Computed values

r2SCAN+rVV10 gives LiMgInTeO6 [Pna2_1, no. 33] a cell volume per atom of 11.4 Å^3/atom.
r²SCAN predicts that Ca2AuBi [P2_1/m, no. 11] has a net spin moment of 0.00 Bohr magnetons per atom.
r²SCAN predicts that CoOs3Si4 [Im-3m, no. 229] has a shear modulus μ of 115 GPa and a Young's modulus of 305 GPa.
r2SCAN+rVV10 gives ZnNb7S16 [P2/c, no. 13] a cell volume per atom of 19.8 Å^3/atom.
r2SCAN+rVV10 predicts that Cs2Mg2S3 [C2/m, no. 12] has a density ρ of 3.11 g/cm^3, an energy above the convex hull of competing phases of 65 meV/atom and an E_coh per atom of 3.60 eV per atom.
r²SCAN gives Ti5Ta3N8 [Im-3m, no. 229] a net spin moment of 0.00 Bohr magnetons per atom.
r²SCAN predicts that a (20-21)-oriented Ta2WC3 surface [P6_3mc, no. 186] has a surface energy σ of 3.03 J/m2.
r²SCAN predicts that RuO4 [C2/c, no. 15] has a formation enthalpy of -0.68 eV per atom. Measurements on it find a formation enthalpy of -240 kJ/mol (monoclinic, 298 K).
r2SCAN+U+rVV10 predicts that a (100)-oriented Cu4WO5 surface [I-4, no. 82] (on: cation) has an oxygen adatom adsorption energy Ead at a cationic metal or metalloid site of 0.88 eV.
r²SCAN predicts that InAl3Sb4 [Pmc2_1, no. 26] has a cell volume per atom of 30.8 Å^3/atom.
GGA-PBEsol predicts that MgF2 [I4_1/amd, no. 141] has a B0 of 75 GPa. When MgF2 (P42/mnm) is measured, the bulk modulus is 102 GPa (298 K).
r2SCAN+rVV10 predicts that Cs3Ga13As10 [R-3, no. 148] (non-spin-polarized) has a density ρ of 5.38 g/cm^3, an E_coh per atom of 3.17 eV per atom and an electronic DOS g(EF) of 0.026 per eV per atom.
r²SCAN gives CaBePF [R-3m, no. 166] a formation enthalpy of -2.11 eV per atom.
r²SCAN gives CaPd2Sn [P6_3/mmc, no. 194] a formation enthalpy of -0.75 eV per atom.
r²SCAN gives RbNaY2O4 [P6_3/mmc, no. 194] a net spin moment of 0.00 Bohr magnetons per atom.
r²SCAN predicts that the (110) surface of Hf3GeSi5 [F222] has a surface energy σ of 1.74 J/m2.
r²SCAN gives a (001)-oriented FeSiP6 surface [C2/m, no. 12] (non-spin-polarized) a surface energy σ of 1.08 J/m2.
HSE predicts that Ba2Sr2ZrW3O6N6 [Amm2, no. 38] has a calculated direct band gap of 3.34 eV and a calculated band gap with SOC of 1.75 eV.
r²SCAN predicts that the (201) surface of B20 PtAl [P213] has a surface energy σ of 1.79 J/m2.
r2SCAN+rVV10 gives a (01-12)-oriented MgBeF4 surface [P3_121, no. 152] a surface energy σ of 0.46 J/m2.
r2SCAN+rVV10 gives LiGdHg4Cd6Te6Se6 [P1, no. 1] a shear modulus μ of 10 GPa and a Young's modulus of 29 GPa.
r²SCAN predicts that Pb3Ge2Se6 [R-3c] has a shear modulus μ of 8 GPa and a Young's modulus of 22 GPa.
r2SCAN+rVV10 gives (H2S)2(As4S4) [P-1, no. 2] a shear modulus μ of 5 GPa and a Young's modulus of 12 GPa.
r²SCAN predicts that the (111) surface of Y8SnTa3O21 [C2] has a surface energy σ of 1.18 J/m2.